Computed values

With RPBE on rescaled rev-vdW-DF2 geometries, we obtain for Mo/Si-terminated tetragonal MoSi<sub>2</sub>(110) with one Mo atom at 2.3 Å depth replaced by Pd (remark: the same calculation in rev-vdW-DF2 missed its lab check on pure metals) a ΔE<sub>sub</sub> (Pd from Pd(s), Mo to Mo(s)) of 1.73 eV and an E<sub>seg</sub> (vs. equivalent site 4.6 Å deep, negative when this site is preferred) of -0.33 eV.
Calculations on substitutional Ir at a site 0.7 Å below the Ru(10-10) surface with BEEF-vdW on rescaled rev-vdW-DF2 geometries (remark: the same calculation in rev-vdW-DF2 missed its lab check on pure metals) yield a ΔE<sub>sub</sub> (Ir from Ir(s), Ru to Ru(s)) of -0.29 eV and an E<sub>seg</sub> (vs. equivalent site 4.6 Å deep, negative when this site is preferred) of -0.06 eV.
With RPBE on rescaled rev-vdW-DF2 geometries, we obtain for nickel replacing one silicon atom 2.8 Å beneath the C54-phase TiSi<sub>2</sub>(131) surface terminated by silicon and titanium (cell edges a₀ < b₀ < c₀) (remark: the same calculation in rev-vdW-DF2 missed its lab check on pure metals) a substitutional defect formation energy E<sub>f</sub> (μ_Ni from ferromagnetic bulk Ni, μ_Si from bulk Si) of 0.64 eV and an E<sub>seg</sub> (vs. equivalent site 4.6 Å deep, negative when this site is preferred) of -0.42 eV.
With rev-vdW-DF2, we obtain for the TiN(100) surface with one top-plane N atom replaced by W (W displaced from the lattice site after relaxation) (remark: this method missed its lab check on pure metals) a substitutional formation energy of W on the N site relative to bulk W and NH<sub>3</sub>(g) − 3/2 H<sub>2</sub> of 5.84 eV and an E<sub>seg</sub> (vs. equivalent site 4.3 Å deep, negative when this site is preferred) of -5.24 eV.
Calculations on the Ir_Rh substitutional defect 0.8 Å beneath the Si-terminated MnP-type RhSi(011) surface (b < a < c setting) with BEEF-vdW on rescaled rev-vdW-DF2 geometries (remark: the same calculation in rev-vdW-DF2 missed its lab check on pure metals) yield a ΔE<sub>sub</sub> (Ir from Ir(s), Rh to Rh(s)) of 0.24 eV and an E<sub>seg</sub> (vs. equivalent site 3.3 Å deep, negative when this site is preferred) of 0.02 eV.
With RPBE on rescaled rev-vdW-DF2 geometries, we obtain for substitutional Ir at a lattice site 4.0 Å below the ferromagnetic Co(0001) surface (remark: the same calculation in rev-vdW-DF2 missed its lab check on pure metals) a substitution energy of Ir for Co relative to solid Ir and ferromagnetic bulk Co of 0.07 eV.
Calculations on Ni_Ta defect at a depth of 3.7 Å in N-terminated ε-TaN(10-11) with BEEF-vdW on rescaled rev-vdW-DF2 geometries (remark: the same calculation in rev-vdW-DF2 missed its lab check on pure metals) yield a substitutional defect formation energy E<sub>f</sub> (μ_Ni from ferromagnetic bulk Ni, μ_Ta from bulk Ta) of 3.93 eV.
With RPBE on rescaled rev-vdW-DF2 geometries, we obtain for Sc in place of one Ti atom 0.4 Å below the Si/Ti-terminated TiSi(210) surface (axes b < c < a) (remark: the same calculation in rev-vdW-DF2 missed its lab check on pure metals) a ΔE<sub>sub</sub> (Sc from Sc(s), Ti to Ti(s)) of -0.23 eV and an E<sub>seg</sub> (vs. equivalent site 5.1 Å deep, negative when this site is preferred) of -0.48 eV.